Ag4IClBr2 (I-4)
functional: PET-OMat-S (machine-learned potential)
energy of formation: -0.47 eV/atom